Simulation summary

With r²SCAN, we obtain for a Ho1 Li3 Sb2(10$\bar{1}$0) slab (P$\bar{3}$m1, No. 164) (top layer Li (out of LiSb), then Sb (out of LiSb) and LiHo) a surface energy of 0.77 J m-2.
With r²SCAN, we obtain for a single Bi ↔ W site swap in Aurivillius-phase Bi$_2$W$_2$O$_9$ (Pbcn, No. 60) (charge: 0) a total energy change on exchanging the positions of two nearby atoms of 2.72 eV.